Calculated properties

Calculations on an O atom (bonded to 1 In and 3 Zn at 1.92 to 2.12 Å) in amorphous InGaZnO4 generated with a cooling rate of 270 K/ps (defect-free, melt-quenched sample 3) with r²SCAN with semicore states (remark: such values missed their lab check; a learned potential made the glass) yield a quadrupole coupling C_Q of ¹⁷O of 2.43 MHz.